Rb2LiAsF6 [Fm-3m] was studied in PBEsol, where its volume equals 15 Å^3/atom.
Within r2SCAN+rVV10, Hf2MoSe2Te4 [P3m1] is found to have a volume of 28 Å^3/atom.